Calculated properties

HSE06 gives Cs2RbInF4 (P2/m, No. 10) a mean distance from the In site to its 6 nearest neighbours of 2.850 Å.
r²SCAN+D3(BJ) predicts that In4SSeTe4 (Pm, No. 6) has a mean distance from the In site to its 6 nearest neighbours of 2.967 Å.
r2SCAN predicts that Na2YInO4 (P2/m, No. 10) has a mean distance from the In site to its 6 nearest neighbours of 2.232 Å.
r2SCAN predicts that Sc2InN3 (C2/m, No. 12) has a mean distance from the In site to its 6 nearest neighbours of 2.310 Å.